| Formula | Space group | Case | Functional | Remark | Result |
|---|---|---|---|---|---|
| β-ZrF$_{4}$(100) with one ZrF$_{4}$ adunit | - | reaction Zr* + 4 F* + 4 Hhfac(g) → Zr(hfac)4(g) + 4 HF(g) at the added Zr atom (originally bonded to 6 F), surface area of 1.54 nm² per cell | RPBE//r2SCAN+rVV10 | r2SCAN+rVV10 missed its lab check on which materials etch | overall reaction energy, normalised to the number of atoms removed 1.20 eV |
| diamond cubic Si | Fd-3m | Zn on Si's site, charge -1, spin 1/2, about Cs symmetry, nucleus: Si with 3 Si at 2.34 to 2.35 Å and 1 Zn at 2.50 Å, with the most spin | PBEsol on HSE06 geometries | - | net spin within the atom's Voronoi cell 0.202 electrons |
| 4H-SiC | P63mc | Cu on Si's site, 4H polytype, charge -1, spin 1, on the hexagonal site of Si, about C3v symmetry, nucleus: C with 4 Si at 1.88 to 1.90 Å, 4.76 Å from the atom with the most spin, mean of 6 alike | PBEsol on HSE06 geometries | not fully relaxed | isotropic HFCC for ¹³C 5.36 MHz; dipolar part of the ¹³C hyperfine interaction, (A∥ − A$_{iso}$)/2 2.13 MHz; net spin within the atom's Voronoi cell 0.039 electrons |
| [Cu(C$_{2}$H$_{3}$O$_{2}$)(H$_{2}$O)$_{5}$]+ in aqueous media | - | octahedral, doublet, ligand bound by 1 carboxyl O; ligand, in any protonation state: acetate | ωB97M-V/SMD//B3LYP-D4 with no outer waters | - | q$_{IAO}$(Cu) 1.44 e; intrinsic atomic orbital charge on the acetate ligand -0.70 e; mean IAO fragment charge per aquo ligand 0.05 e; intrinsic atomic orbital (IAO) charge of the most positive hydrogen 0.439 e; electron spin population at the copper centre 0.78 |
| beta-Ga$_{2}$O$_{3}$ | - | O–O complex (O$_{i}$–O$_{i}$), charge +2, on the O site with 3 Ga at 1.84 to 1.94 Å, atom: Ga with 4 O at 1.79 to 2.08 Å, 2.6 Å from the defect | PBEsol ΔSCF on r2SCAN geometries | such values missed their lab check, which had only other elements | Ga 2p binding energy shift with respect to the corresponding site in the pristine bulk 1.30 eV; Ga 2p XPS chemical shift vs. the mean of all gallium sites in the defect-free crystal 1.37 eV |
| bismuth solute at the Σ7 CSL symmetric tilt boundary (321)[$\bar{1}$11] in fcc aluminum | - | solute on the Al site 1.8 Å away from the interface plane, boundary area of 1.19 nm² per solute atom | r2SCAN | this method missed its lab check; the solute relaxes over 1 Å off that site | dopant or impurity segregation energy, bulk Al substitutional site as zero (negative if trapped) -0.99 eV |
| aqueous conversion of [Cr(C2H6O7P2)(H2O)4]⁺ (octahedral, quartet, ligand bound by 2 phosphoryl O, protonated at alcohol O and phosphoryl O ×2) to [Cr(C2H6O7P2)(H2O)5]⁺ (octahedral, quartet, ligand bound by 1 phosphoryl O, protonated at alcohol O and phosphoryl O ×2) | - | balanced by liquid water; ligand, in any protonation state: 1-hydroxyethane-1,1-diphosphonate | ωB97M-V/SMD//B3LYP-D4 with no outer waters | not checked against measurements | ΔG°(25 °C) 41.1 kJ/mol |
| breakdown of W(C$_{2}$H$_{5}$)F$_{2}$ already adsorbed on tungsten (110) into WF$_{2}$* and C$_{2}$H$_{5}$* | - | - | rev-vdW-DF2 | this method missed its lab check | intrinsic activation energy of the surface step, from the adsorbed reactant 0.54 eV |
| amorphous SiO$_{2}$ surface bearing 4.1 OH groups per nm² | - | reaction O-H* + InCp → O-In* + CpH (InCp = (cyclopentadienyl)indium), A = 1.45 nm² per cell | rev-vdW-DF2//r2SCAN+rVV10 | not checked against measurements; one patch of a glass that a learned potential made; the slab has a lower form | reaction energy with the products still adsorbed, referenced to the separated reactants -0.55 eV; net reaction energy with reactants and products at infinite separation -0.01 eV; gaseous product desorption energy 0.55 eV |
| a-InGaZnO$_{4}$ at a low density of 4.75 g/cm³ | - | O atom (bonded to 1 In, 1 Ga and 2 Zn at 1.85 to 2.42 Å), quenched structure 6, no defects | LAK on r2SCAN geometries | such values missed their lab check; a learned potential made the glass | ¹⁷O QCC (C_Q) 2.29 MHz |
| (110)-oriented rutile SnO$_{2}$ with a bare surface | - | reaction Sn* + Hacac(g) → Sn(acac)* + H* (on O) at a top Sn atom (originally bonded to 5 O), surface area of 1.29 nm² per cell | RPBE//r2SCAN+rVV10 | not checked against measurements; sensitive to the slab's thickness | reaction energy of the ligand uptake step -1.09 eV |
| a-Si$_{3}$N$_{4}$ slab terminated by NH$_{2}$ (4.3 nm⁻²) and NH (4.3 nm⁻²) | - | reaction NH2* + HexSH → C6H13S* + NH3 (HexSH = hexanethiol), A = 1.16 nm² per cell | optB88-vdW//r2SCAN+rVV10 | not checked against measurements; its edge-sharing tetrahedra may be unusually reactive; one patch of a glass that a learned potential made; the slab has a lower form | net reaction energy with reactants and products at infinite separation -0.53 eV |